| Crystal | Case | Functional | Remark | Isotropic ¹³⁹La hyperfine coupling a [MHz] | Axial ¹³⁹La hyperfine coupling b (A∥ = a + 2b) [MHz] |
|---|---|---|---|---|---|
| hexagonal lanthanum sesquioxide | Al–vacancy defect pair (Al_La–V_O), charge -2, spin 1, on the O site with 4 La at a mean 2.39 Å, about C1 symmetry, nucleus: La with 6 O at 2.38 to 2.85 Å, 3.92 Å from the atom with the most spin | PBEsol on HSE06 geometries | hardly checked against measurements for such a metal; the ground state is unsure; probably depends on the cell's size; the orbital term is left out, and may be large; the isotropic part lacks core polarization | 35.0 | 6.64 |
| zircon-type ZrSiO₄ | La–vacancy defect pair (La_Zr–V_O), charge +2, spin 1/2, about C1 symmetry, nucleus: La with 7 O at 2.28 to 2.44 Å, part of the defect, 4.85 Å from the atom with the most spin | r²SCAN on HSE06 geometries | the defect's images may have set the spin's place; the isotropic part lacks core polarization | 18.7 | 12.1 |